Calculated properties

* In2CS [P3m1]: DFT-LDA E$_f$ 0.22 eV atom⁻¹
* Fe$_9$NiSn$_2$ [Cmmm, #65]: DFT (PBEsol) E$_f$ 0.08 eV atom⁻¹